According to DFT-PBEsol, the (101) surface of PtTe [P42/mmc] (10.2 Å film) has a surface energy of 0.61 J m⁻².

According to DFT-r2SCAN, tetragonal Pt$_{3}$Zn$_{2}$(110) [P4/mmm] (6.0 Å thick film) has a vacuum work function of 5.08 eV.